DFT results

1. Ba2MgF6 [P-3m1], O substituting for F, 1 in 18: optB88-vdW total magnetic moment per cell 1 μB, largest single-site spin moment (m_max) 0.704 μB
2. rhombohedral MgNiO3 [R-3]: hybrid DFT (HSE06) calculated lowest direct band-gap energy E_dir 3.262 eV
3. tetragonal NbFeNi2 [I4/mmm], (100) facet, 5.4-Å-thick slab: DFT (r2SCAN) mean density of states in a window of roughly ±0.2 eV centred on E_F 0.906 states/eV per atom, DOS spin polarization near E_F -25.28 %, largest single-site spin moment (m_max) 3.085 μB
4. monoclinic MgNi5As2 [C2/m]: DFT (r2SCAN) mean density of states in a window of roughly ±0.4 eV centred on E_F 0.606 states/eV per atom
5. tetragonal CaNi4Si6 [I-42m], tin-on-silicon substitution (8-fold site), 1/18 substitution: DFT (r2SCAN) mean density of states in a window of roughly ±0.4 eV centred on E_F 0.337 states/eV per atom
6. YTlSeTe [P-6m2]: DFT-PBEsol calculated widest DOS gap near the Fermi level E_F 0.685 eV, calculated gap between the highest occupied and lowest unoccupied levels 0.685 eV
7. Rh5Zn, (101) film, about 10 Å thick ({331} on the underlying cubic axes): hybrid DFT (HSE06) mean density of states in a window of roughly ±0.2 eV centred on E_F 0.804 states/eV per atom
8. trigonal Ba3RuCu2O9 [P-3m1], neutral vacant copper site, 30-atom supercell, elemental reference states: DFT (r2SCAN) (remark: doubtful: the cells may be in different spin or electronic states, so their differences needn't come from the stated change) formation energy E_f 3.07 eV